Calculated properties

When an oxygen adlayer on a Sc(0001) slab strained by +1.4% is calculated with HSE06 (our DFT code, free layers: 2, layers: 4), the O adsorption energy at 1/4 ML coverage is -6.89 eV, the oxygen adsorption energy for the coverage step from 1/4 to 1/2 ML is -6.76 eV, the incremental adsorption energy of O from 1/2 to 1 ML coverage is -6.54 eV and the Δφ(θ = 1/4 ML) is -0.16 eV.
We ran PET-MAD (a learned potential) on an oxygen adlayer on an Os(0001) slab strained by +6.5% and found that its O adsorption energy at 1/4 ML coverage is -4.05 eV, its oxygen adsorption energy for the coverage step from 1/4 to 1/2 ML is -3.45 eV, its incremental adsorption energy of O from 1/2 to 1 ML coverage is -2.80 eV and its frequency of the oxygen vibration normal to the surface at 1/4 ML coverage is 458 1/cm.
We ran PET-MAD (a learned potential) on atomic oxygen on the V monolayer supported on Os/Ru(0001) and found that its O adsorption energy at 1/4 ML coverage is -6.84 eV, its oxygen adsorption energy for the coverage step from 1/4 to 1/2 ML is -6.17 eV, its incremental adsorption energy of O from 1/2 to 1 ML coverage is -5.24 eV and its frequency of the oxygen vibration normal to the surface at 1/4 ML coverage is 530 1/cm.
We ran PET-MAD (a learned potential) on O on the Pt(111)-supported Rh monolayer with an interlayer of Os (slab strained by +3%) and found that its O adsorption energy at 1/4 ML coverage is -2.95 eV, its oxygen adsorption energy for the coverage step from 1/4 to 1/2 ML is -2.46 eV, its incremental adsorption energy of O from 1/2 to 1 ML coverage is -1.71 eV and its frequency of the oxygen vibration normal to the surface at 1/4 ML coverage is 428 1/cm.
When an oxygen adlayer on a Be(0001) slab strained by -4.9% is calculated with the mean of r2SCAN and BEEF-vdW (remark: the structure didn't stay intact), the O adsorption energy at 1/4 ML coverage is -3.51 eV, the oxygen adsorption energy for the coverage step from 1/4 to 1/2 ML is -2.71 eV, the incremental adsorption energy of O from 1/2 to 1 ML coverage is 0.495 eV, the frequency of the oxygen vibration normal to the surface at 1/4 ML coverage is 553 1/cm and the energy change ΔE for reversing the order of the top two layers beneath an oxygen adlayer is 0.00 eV per atom.
We ran the mean of r2SCAN and BEEF-vdW on O/Pt(1 ML)/Au(111) (ε = -2%) and found that its O adsorption energy at 1/4 ML coverage is -1.26 eV, its oxygen adsorption energy for the coverage step from 1/4 to 1/2 ML is -0.678 eV, its incremental adsorption energy of O from 1/2 to 1 ML coverage is 0.629 eV, its Δφ(θ = 1/4 ML) is -0.11 eV, its frequency of the oxygen vibration normal to the surface at 1/4 ML coverage is 423 1/cm and its energy change ΔE for reversing the order of the top two layers beneath an oxygen adlayer is 0.39 eV per atom.
We ran HSE06 (our DFT code) on an oxygen adlayer on a Re(0001) slab strained by -3% and found that its O adsorption energy at 1/4 ML coverage is -3.51 eV, its oxygen adsorption energy for the coverage step from 1/4 to 1/2 ML is -3.48 eV, its incremental adsorption energy of O from 1/2 to 1 ML coverage is -3.27 eV and its Δφ(θ = 1/4 ML) is 0.15 eV.
When an oxygen adlayer on a Th(111) slab strained by +2% is calculated with PET-MAD (a learned potential), the O adsorption energy at 1/4 ML coverage is -6.64 eV, the oxygen adsorption energy for the coverage step from 1/4 to 1/2 ML is -6.46 eV, the incremental adsorption energy of O from 1/2 to 1 ML coverage is -6.62 eV and the frequency of the oxygen vibration normal to the surface at 1/4 ML coverage is 361 1/cm.
We ran BEEF-vdW (Quantum ESPRESSO) on oxygen on Tc(0001) at +3.6% strain and found that its O adsorption energy at 1/4 ML coverage is -3.66 eV, its oxygen adsorption energy for the coverage step from 1/4 to 1/2 ML is -3.44 eV, its Δφ(θ = 1/4 ML) is 0.15 eV and its frequency of the oxygen vibration normal to the surface at 1/4 ML coverage is 456 1/cm.
When oxygen on Al_ML/Os/Pd(111) is calculated with the mean of r2SCAN and BEEF-vdW, the O adsorption energy at 1/4 ML coverage is -4.78 eV, the oxygen adsorption energy for the coverage step from 1/4 to 1/2 ML is -4.78 eV, the incremental adsorption energy of O from 1/2 to 1 ML coverage is -5.20 eV, the Δφ(θ = 1/4 ML) is 0.27 eV, the frequency of the oxygen vibration normal to the surface at 1/4 ML coverage is 466 1/cm and the energy change ΔE for reversing the order of the top two layers beneath an oxygen adlayer is 0.42 eV per atom.
When O/Cu(111) is calculated with r2SCAN (VASP), the O adsorption energy at 1/4 ML coverage is -1.73 eV, the oxygen adsorption energy for the coverage step from 1/4 to 1/2 ML is -0.337 eV, the incremental adsorption energy of O from 1/2 to 1 ML coverage is 1.12 eV, the Δφ(θ = 1/4 ML) is 0.89 eV and the frequency of the oxygen vibration normal to the surface at 1/4 ML coverage is 477 1/cm.
We ran BEEF-vdW (Quantum ESPRESSO) on oxygen adsorbed on Ir(111) with a subsurface Rh layer and found that its O adsorption energy at 1/4 ML coverage is -1.45 eV, its oxygen adsorption energy for the coverage step from 1/4 to 1/2 ML is -1.19 eV, its incremental adsorption energy of O from 1/2 to 1 ML coverage is -0.373 eV and its frequency of the oxygen vibration normal to the surface at 1/4 ML coverage is 455 1/cm.
When atomic oxygen on a Mo monolayer on Ir/Mo(110) at a strain of -3% is calculated with PET-MAD (a learned potential), the O adsorption energy at 1/4 ML coverage is -5.37 eV, the oxygen adsorption energy for the coverage step from 1/4 to 1/2 ML is -4.93 eV, the incremental adsorption energy of O from 1/2 to 1 ML coverage is -4.23 eV and the frequency of the oxygen vibration normal to the surface at 1/4 ML coverage is 492 1/cm.
When oxygen on Ru(0001) at -2.5% strain is calculated with the mean of r2SCAN and BEEF-vdW, the O adsorption energy at 1/4 ML coverage is -2.70 eV, the oxygen adsorption energy for the coverage step from 1/4 to 1/2 ML is -2.16 eV, the incremental adsorption energy of O from 1/2 to 1 ML coverage is -1.46 eV, the Δφ(θ = 1/4 ML) is 0.26 eV and the energy change ΔE for reversing the order of the top two layers beneath an oxygen adlayer is 0.00 eV per atom.
We ran r2SCAN (our DFT code, free layers: 2, layers: 4, spin orbit: False) on O/Pt/Pt/Al(111) and found that its O adsorption energy at 1/4 ML coverage is -1.43 eV, its Δφ(θ = 1/4 ML) is -0.01 eV and its frequency of the oxygen vibration normal to the surface at 1/4 ML coverage is 440 1/cm.
We ran BEEF-vdW (VASP, free layers: 2, k points: 12, layers: 6) on oxygen on Ag(111) at +5% strain and found that its O adsorption energy at 1/4 ML coverage is -0.538 eV and its Δφ(θ = 1/4 ML) is 1.19 eV.